DFT results

ordered SrPd2Sn0.5Ge1.5 [P-4m2]
functional: r2SCAN
mean density of states in a window of roughly ±0.4 eV centred on EF: 0.468 states/eV per atom

scandium silicide (Sc5Si3) [P6_3/mcm], Hf incorporated on the Sc sublattice (8-fold site), 1 in 30
functional: r2SCAN
mean density of states in a window of roughly ±0.4 eV centred on EF: 0.615 states/eV per atom

ZrRhAu [I4mm], Cu substituting for Rh, 1 in 9
functional: HSE03
mean density of states in a window of roughly ±0.4 eV centred on EF: 0.401 states/eV per atom

calcium rhodium germanide (CaRh2Ge2) [I4/mmm], Na incorporated on the Ca sublattice, 1 in 5
functional: r2SCAN
mean density of states in a window of roughly ±0.4 eV centred on EF: 0.320 states/eV per atom

Nb8Zr intermetallic [C2/m]
functional: optPBE-vdW
mean density of states in a window of roughly ±0.4 eV centred on EF: 1.427 states/eV per atom

Sc2GeTe [R-3m]
functional: HSE06
mean density of states in a window of roughly ±0.4 eV centred on EF: 0.116 states/eV per atom

La12AsPS10 [C2/m]
functional: PBEsol
mean density of states in a window of roughly ±0.4 eV centred on EF: 0.479 states/eV per atom
energy of mixing ΔE_mix (reference states: La6PS5 and La6AsS5, both in space group C2/m): 0.166 meV/atom

ordered Hf0.25Zr0.75 [Pmm2]
functional: r2SCAN
mean density of states in a window of roughly ±0.4 eV centred on EF: 0.970 states/eV per atom

Ti3WZn2 intermetallic [P4/mmm], Hg incorporated on the Zn sublattice, 1 in 8
functional: r²SCAN+rVV10
mean density of states in a window of roughly ±0.4 eV centred on EF: 0.807 states/eV per atom

6R-TaSe2 [R3m], Sn incorporated on the Se sublattice (site 4 of 4), 6.25% Sn
functional: rVV10
remark: doubtful: the cells may differ in a second way, such as a distortion that only some of them made, so their differences needn't come from the stated change
mean density of states in a window of roughly ±0.4 eV centred on EF: 0.589 states/eV per atom

C15 NbCr2, Fe incorporated on the Cr sublattice, 1 in 16
functional: rMS-RPBEl
mean density of states in a window of roughly ±0.4 eV centred on EF: 1.121 states/eV per atom

platinum boride (PtB2) [Pmmn]
functional: vdW-DF2
mean density of states in a window of roughly ±0.4 eV centred on EF: 0.311 states/eV per atom